Computed values

The (0001) facet of hexagonal Zr₂N₂S (No. 194) (a half-occupied layer of S termination above Zr, from the bulk band edges) was studied in HSE06, where its IP equals 6.69 eV.